Simulation summary

| formula | space group | theory | remark | mixing enthalpy with respect to Pmm2 Ga3AlPAs3 and Pmm2 Ga3AlPBi3 [meV per atom] |
|---|---|---|---|---|
| Al1 As2 Bi1 Ga3 P1 | Pm, no. 6 | r²SCAN+rVV10 | doubtful: it includes the strain energy of another functional's geometry | 36.44 |
| Al1 As1 Bi2 Ga3 P1 | Pmm2, no. 25 | BEEF-vdW | - | 57.05 |